Calculated properties

Within HISS, O vacancy in the vicinity of the a-Al2O3/a-ZrO2 interface (0.1 Å from interface 1 on the amorphous Al2O3 side) (remark: one site in one model; one charge is only metastable; the glass itself may hold the carrier; the same calculation in HSE06 missed its lab check) is found to have a transition level above valence band of amorphous ZrO2 (-1/-2) of 5.95 eV.